DFT results

low-density non-crystalline InGaZnO₄ (mass density 5.53 g/cm³), Zn atom (bonded to 4 O; 3.62 Å from the defect) at an O vacancy (charge +2; the missing O was bonded to 1 In, 2 Ga and 1 Zn; nearest metals In at 2.4 Å, Ga at 2.5 Å, Zn at 2.5 Å, Ga at 2.7 Å and Ga at 3.3 Å) by r2SCAN (remark: not checked against measurements; a learned potential made the glass; without the cell's charged background, about 0.2 eV higher per unit of positive charge; with the core hole its sign may differ) -> initial-state Zn 1s binding-energy shift (relative to its element's mean in the defect-free film) 0.39 eV, initial-state Zn 1s binding-energy shift (relative to the same atom without the defect) -0.22 eV